Computed values

Task: estimate the rev-vdW-DF2 result for P at a subsurface interstitial site of Ir(100) (1.7 P atoms/nm², most stable site up to 2.15 Å deep) (remark: this method missed its lab check on pure metals; the real surface reconstructs, unlike this one; a host atom moved far off its site; reference state: not fully relaxed).
Answer: energy relative to the adsorbed state P* 3.15 eV